MnC2O4·3H2O [Pcca, #54] was studied in r2SCAN+U+rVV10, where its electron effective mass along b equals 18 m_e, its electron effective mass along c equals 18 m_e and its electron effective mass along [100] equals 44 m_e. Ga2Al2Sb2O9 [Pbam, #55] was studied in r2SCAN, where its electron effective mass along c equals 0.50 m_e, its electron effective mass along [100] equals 0.54 m_e and its electron effective mass along b equals 1.4 m_e. Within r2SCAN, Ba2NF [I4_1/amd, #141] is found to have a mn* parallel to the (001) plane of 0.36 m_e and an electron effective mass along c of 1.2 m_e. Within r2SCAN+rVV10, BaSrNBr [R3m] is found to have a mn* parallel to the (001) plane of 0.66 m_e and an electron effective mass along c of 0.72 m_e. Mg2NiSbO6 [P2_1/m, #11] was studied in r2SCAN+U, where its electron effective mass along b equals 0.71 m_e, its effective electron mass at 15° to the [101] direction equals 1.3 m_e and its effective electron mass at 16° to the [10−1] direction equals 6.4 m_e. Within r2SCAN, BaSc2S4 [Pnma] is found to have an electron effective mass along b of 0.34 m_e, an electron effective mass along c of 0.88 m_e and an electron effective mass along [100] of 1.3 m_e. Within r2SCAN+U, SrV6O11 [P2_1/m, #11] is found to have an electron effective mass along a direction 20° from [100] of 3.7 m_e, an electron effective mass along b of 6.0 m_e and a me* (20° from c*) of 6.2 m_e. Within r2SCAN+rVV10, C9H8N2 [Pc, #7] is found to have an electron effective mass along a direction 11° from [100] of 4.0 m_e, a me* (11° from c*) of 17 m_e and an electron effective mass along b of 22 m_e. Gd2O2ICl [P4mm, #99] was studied in r2SCAN+rVV10, where its mn* parallel to the (001) plane equals 3.4 m_e. Pb9(ClO4)2F16 [R-3, #148] was studied in r2SCAN+rVV10, where its mn* parallel to the (001) plane equals 2.7 m_e and its electron effective mass along c equals 4.5 m_e. Within r2SCAN, orthorhombic silver aluminium oxide is found to have an electron effective mass along b of 0.34 m_e, an electron effective mass along c of 0.39 m_e and an electron effective mass along [100] of 0.47 m_e. Within r2SCAN+rVV10, CuS2Cl6 [P-1, #2] is found to have an effective electron mass at 6° to the [111] direction of 4.0 m_e, an effective electron mass at 10° to the [01−1] direction of 5.7 m_e and an electron effective mass along a direction 17° from [100] of 28 m_e. Am3O4Br [Cmcm, #63] was studied in r2SCAN, where its electron effective mass along [100] equals 3.1 m_e, its electron effective mass along c equals 4.2 m_e and its electron effective mass along b equals 47 m_e. Within r2SCAN+U+rVV10, Cs3KCo2Cl8 [P-3m1, #164] is found to have a mn* parallel to the (001) plane of 32 m_e and an electron effective mass along c of 18 m_e. C8H12S2 [Cmce] was studied in r2SCAN+rVV10, where its electron effective mass along [100] equals 0.69 m_e, its electron effective mass along c equals 1.8 m_e and its electron effective mass along b equals 2.1 m_e. Within r2SCAN+rVV10, C2H7N3S [P2_1/c, #14] is found to have an effective electron mass at 7° to the c direction of 1.7 m_e, an electron effective mass along b of 2.9 m_e and an electron effective mass m* along a direction tilted 7° from the reciprocal axis a* of 7.6 m_e. CePmO2I2 [P4mm, #99] was studied in r2SCAN+rVV10, where its mn* parallel to the (001) plane equals 1.6 m_e. Within r2SCAN, SrGa2GeO6 [C2/c, #15] is found to have an effective electron mass at 6° to the c direction of 0.34 m_e and an electron effective mass perpendicular to that direction of 0.41 m_e. Within r2SCAN+rVV10, K2Na2CeS4 [C2/m, #12] is found to have an electron effective mass along b of 12 m_e. Within r2SCAN, Li2PdF4 [P2_1/c, #14] is found to have an electron effective mass along b of 4.5 m_e and an electron effective mass m* along a direction tilted 12° from the reciprocal axis a* of 41 m_e. Within r2SCAN, BeCN2 [I-4m2, #119] is found to have a mn* parallel to the (001) plane of 1.7 m_e and an electron effective mass along c of 0.36 m_e. Hf2N2S [P6_3/mmc, #194] was studied in r2SCAN, where its mn* parallel to the (001) plane equals 0.37 m_e and its electron effective mass along c equals 0.80 m_e. Within r2SCAN+rVV10, Ba4Te2SeS [P2/m, #10] is found to have an electron effective mass along a direction 13° from [100] of 0.41 m_e, an electron effective mass along b of 0.42 m_e and a me* (13° from c*) of 0.43 m_e. Within r2SCAN+rVV10, ZnZrCl6 [P-31c, #163] is found to have a mn* parallel to the (001) plane of 2.8 m_e and an electron effective mass along c of 12 m_e.